DFT results

| Formula | Symmetry | Theory | Remark | Mixing energy relative to YB₂ and ScB₂ in the P6/mmm structure [meV/atom] |
|---|---|---|---|---|
| YScB₄ | Pmmm | DFT-LDA | doubtful: it includes the strain energy of another functional's geometry | 30.17 |